1. Cs2NaNbSe4 (I-42m, #121): DFT (LDA) formation energy -1.06 eV per atom
2. Sr2CuN2 (I4/mmm, #139): DFT (r2SCAN) formation energy -0.56 eV per atom
3. Mg6Te5S (P31m, #157): PET-OMat-S (machine-learned potential) formation energy -0.96 eV per atom
4. Cs2AcLaS3O (Pm): SCAN+rVV10 formation energy -2.34 eV per atom
5. Rb2MgI3Cl (Immm): r²SCAN+D3(BJ) formation energy -1.87 eV per atom
6. Sc3ZrCu2 (P4/mmm, #123): PET-OMat-S (machine-learned potential) formation energy -0.18 eV per atom
7. CuPtSb (F-43m, #216): PET-MAD-S 1.6 (machine-learned potential) formation energy -0.23 eV per atom
8. TiRu2IrAl2 (Cmmm, #65): DFT (r2SCAN) formation energy -0.94 eV per atom